r2SCAN+U run on WCr2MnO8 (Imm2) finished: V/N = 10.1 A^3/atom
r2SCAN+rVV10 run on Ag5Li7S6 (C2) finished: V/N = 17.3 A^3/atom